* CaMg6Zn6 (Immm): r²SCAN electrons outside the atoms per formula unit 0.49
* CuC3NH4I (P-1): r2SCAN+rVV10 gap slope with pressure -28.7 meV/GPa, calculated gap slope with log volume 0.46 eV, calculated least direct gap slope with log volume -0.41 eV, hydrostatic bulk modulus 16.1 GPa
* orthorhombic IrBiY2O8 (Cmmm): r²SCAN net moment 0.00 μB/atom
* monoclinic AuPtY4Se2 (P2/m): r2SCAN+rVV10 reflectance (450 nm) 24 %, reflectance (550 nm) 30 %, reflectance (633 nm) 34 %, reflectance (650 nm) 36 %
* triclinic Ni2KO4 (P-1): r2SCAN+U electron mass (at 18° from the normal to the bc plane) 0.95 m_e, electron mass (at 18° from b) 2.1 m_e, electron mass (at 2° from the normal to the ab plane) 6.4 m_e
* InTi2F8 (Immm): HSE calculated gap of one spin 3.85 eV
* monoclinic Ti3La4O8S4 (C2): r²SCAN volume 16.1 Å³/atom
* monoclinic Pt2LaSr (P2_1/m): r²SCAN mean Bader charge (Sr) 1.35 e, mean Bader charge (La) 1.53 e, mean Bader charge (Pt) -1.44 e
* tetragonal Zn2RhBaGe (P4/mmm): r²SCAN mean interband ε2 from 800 to 2500 nm 11
* monoclinic Np2RbF8 (C2/m): r²SCAN energy of formation -3.95 eV/atom
* Sr2CaIrO6 (P21/c): r²SCAN sizes of spin moments (with spin-orbit coupling, Ir) 1.10 μB, sizes of spin moments (with spin-orbit coupling, O) 0.15 μB
* Ca2Cu2Si (C2/c): r²SCAN interband ε2 (0.5 eV) 56, interband ε2 (0.75 eV) 46, interband ε2 (1 eV) 41, interband ε2 (1.25 eV) 32, interband ε2 (1.5 eV) 24, interband ε2 (2 eV) 17
* tetragonal Ga4AgBa2Si3 (P-4m2): r²SCAN permittivity at 633 nm (ε1) -3.1, permittivity at 633 nm (ε2) 23
* Tl2UGeSe4 (P2/m): r2SCAN+rVV10 calculated least direct gap 0.78 eV, calculated band gap with spin-orbit coupling 0.32 eV
* La3Cu2Ga7 (R-3m): r²SCAN permittivity at 633 nm (ε1) -2.6, permittivity at 633 nm (ε2) 32
* triclinic C7H7Cl2CuN7 (P-1): r2SCAN+rVV10 electrons per atom (filled shells, Cu 3d) 9.3, band centre from the valence band top (filled shells, Cu 3d) -2.34 eV, electrons per atom (filled shells, C 2p) 2.8, band centre from the valence band top (filled shells, C 2p) -5.54 eV, electrons per atom (filled shells, N 2p) 3.1, band centre from the valence band top (filled shells, N 2p) -5.73 eV
* MgRh2IrB (P4/mmm): r²SCAN energy of formation -0.39 eV/atom
* hexagonal Al9Fe2Ba (P6/mmm): r²SCAN energy of formation -0.27 eV/atom
* triclinic C11H9FN2O2 (P-1): r2SCAN+rVV10 electrons per atom (filled shells, C 2p) 2.6, band centre from the valence band top (filled shells, C 2p) -4.82 eV, electrons per atom (filled shells, H 1s) 0.6, band centre from the valence band top (filled shells, H 1s) -5.61 eV, electrons per atom (filled shells, O 2p) 4.6, band centre from the valence band top (filled shells, O 2p) -3.22 eV
* monoclinic Sn2Pt2Sr (P2_1/m): r²SCAN electrons per atom (filled shells, Pt 5d) 9.2, band centre from the Fermi level (filled shells, Pt 5d) -3.43 eV, electrons per atom (filled shells, Sn 5s) 1.5, band centre from the Fermi level (filled shells, Sn 5s) -7.72 eV, electrons per atom (filled shells, Sn 5p) 2.9, band centre from the Fermi level (filled shells, Sn 5p) -3.30 eV
* Sr2CrSbO6 (P21/c): r2SCAN+U nearest neighbours (Sb–O) 1.97 Å, nearest neighbours (Cr–O) 2.00 Å, nearest neighbours (Sr–O) 2.53 Å
* monoclinic Nb2Sc3C4 (C2/m): r²SCAN states at the Fermi level per eV per atom of its element (Sc 3d) 0.42, states at the Fermi level per eV per atom of its element (Nb 4d) 0.72, states at the Fermi level per eV per atom of its element (C 2p) 0.12
* rhombohedral Zn3TeO6 (R3): HSE calculated least direct gap 3.28 eV, calculated band gap with spin-orbit coupling 3.25 eV, calculated least direct gap with spin-orbit coupling 3.28 eV
* Rb2MgZn3F12 (R-3m): r²SCAN net moment 0.11 μB/atom